Simulation summary

Crystal; Symmetry; System; Theory; Average DOS within approximately ±0.4 eV of the Fermi level [states/eV per atom]
tetragonal ordered RuGe0.5Sn0.5; P4/mmm; neutral Ru-site vacancy (V_Ru), 32-atom host supercell; TM; 0.346